Computed values

Calculations on Co8Rh (space group I4/mmm) with r2SCAN yield a ρ of 9.39 g/cm³, an energy above the convex hull of competing phases of 16 meV/atom, a cohesive energy of 4.80 eV atom⁻¹ and an electronic density of states at the Fermi level N(EF) of 0.72 per eV per atom.